Task: estimate the HSE result for In₄Pt₂Rh (C2/m).
Answer: cell volume per atom 20.7 Å³ per atom